Calculated properties

[r²SCAN+rVV10] zinc-blende CdTe (F-43m), Hf_Cd center (remark: the spin is unsure): number of unpaired electrons in the +2 charge state = 0.0, number of unpaired electrons in the +1 charge state = 1
[DFT-r2SCAN] cubic SrTiO3 (Pm-3m), Ir on Sr's site (remark: the spin is unsure): number of unpaired electrons in the +5 charge state = 0.0, number of unpaired electrons in the +3 charge state = 0.0, number of unpaired electrons in the +2 charge state = 1, number of unpaired electrons in the +1 charge state = 0.0, number of unpaired electrons in the -1 charge state = 0.0, μ_Ir in the PAW sphere at defect charge state q = +2 = 0.66 μB
[DFT-r2SCAN] zinc-blende ZnS (F-43m), Sn on Zn's site: number of unpaired electrons in the +2 charge state = 0.0, number of unpaired electrons in the +1 charge state = 1, number of unpaired electrons in the 0 charge state = 0.0, μ_Sn in the PAW sphere at defect charge state q = +1 = 0.20 μB
[DFT-r2SCAN] MgZnO2 (Pmc21), Cu on Zn's site, an ordered alloy (remark: the spin is unsure): number of unpaired electrons in the +1 charge state = 2, number of unpaired electrons in the 0 charge state = 1, number of unpaired electrons in the -1 charge state = 0.0, μ_Cu in the PAW sphere at defect charge state q = +1 = 0.90 μB, μ_Cu in the PAW sphere at defect charge state q = 0 = 0.68 μB
[r²SCAN+rVV10] cubic Al4Sb3As (P-43m), Fe_i center, ordered alloy (remark: a lower state may be missing): number of unpaired electrons in the +1 charge state = 3, number of unpaired electrons in the 0 charge state = 2, μ_Fe in the PAW sphere at defect charge state q = +1 = 2.82 μB, μ_Fe in the PAW sphere at defect charge state q = 0 = 2.30 μB
[DFT-r2SCAN] luzonite Ga3AlAs4 (P-43m), interstitial P, an ordered alloy (remark: a lower state may be missing): number of unpaired electrons in the +1 charge state = 0.0, number of unpaired electrons in the 0 charge state = 1, number of unpaired electrons in the -1 charge state = 0.0
[DFT-r2SCAN] cubic Ga3AlP4 (P-43m), Ce_Al center, ordered alloy: number of unpaired electrons in the +1 charge state = 0.0, number of unpaired electrons in the 0 charge state = 1, μ_Ce in the PAW sphere at defect charge state q = 0 = 0.93 μB
[DFT-r2SCAN] bixbyite La2O3, S_O center: number of unpaired electrons in the +6 charge state = 0.0, number of unpaired electrons in the +2 charge state = 0.0, number of unpaired electrons in the 0 charge state = 0.0, number of unpaired electrons in the -1 charge state = 1, μ_S in the PAW sphere at defect charge state q = -1 = 0.00 μB
[DFT-r2SCAN] tetragonal PbTiO3, Pt_Ti center (remark: the spin is unsure): number of unpaired electrons in the +1 charge state = 1, number of unpaired electrons in the 0 charge state = 0.0, number of unpaired electrons in the -2 charge state = 0.0, number of unpaired electrons in the -4 charge state = 0.0
[DFT-r2SCAN] cubic Zn4SeS3 (P-43m), Sb_S center, ordered alloy (remark: the spin is unsure): number of unpaired electrons in the +5 charge state = 0.0, number of unpaired electrons in the +3 charge state = 0.0, number of unpaired electrons in the +2 charge state = 1, number of unpaired electrons in the +1 charge state = 2, number of unpaired electrons in the 0 charge state = 1, number of unpaired electrons in the -1 charge state = 0.0
[DFT-r2SCAN] alpha-quartz GeO2, Pb_Ge center: number of unpaired electrons in the +1 charge state = 1, number of unpaired electrons in the 0 charge state = 0.0, number of unpaired electrons in the -2 charge state = 0.0
[DFT-r2SCAN] B-Nb2O5 (C2/c), N on O's site, on the 8f site with 2 Nb neighbours at a mean 1.94 Å: number of unpaired electrons in the +7 charge state = 0.0, number of unpaired electrons in the +5 charge state = 0.0, number of unpaired electrons in the +3 charge state = 0.0, number of unpaired electrons in the +2 charge state = 1, number of unpaired electrons in the +1 charge state = 0.0, number of unpaired electrons in the -1 charge state = 0.0
[DFT-r2SCAN] monoclinic HfO2, Re_Hf center (remark: the spin is unsure): number of unpaired electrons in the -4 charge state = 1
[DFT-r2SCAN] sphalerite ZnSe, Rh_Zn center (remark: the spin is unsure): number of unpaired electrons in the +2 charge state = 1, number of unpaired electrons in the +1 charge state = 2, number of unpaired electrons in the 0 charge state = 3, number of unpaired electrons in the -1 charge state = 2, μ_Rh in the PAW sphere at defect charge state q = +2 = 0.65 μB, μ_Rh in the PAW sphere at defect charge state q = +1 = 1.30 μB
[r²SCAN+rVV10] tetragonal Al2SbAs (P-4m2), Ge_Sb center, ordered alloy: number of unpaired electrons in the 0 charge state = 1, number of unpaired electrons in the -1 charge state = 0.0, μ_Ge in the PAW sphere at defect charge state q = 0 = 0.15 μB